Na2BiSbO4 (space group C2, no. 5) / LDA (remark: doubtful: it includes the strain energy of another functional's geometry) / energy of mixing from NaBiO2 and NaSbO2 in the C2/c structure: -2.465 meV/atom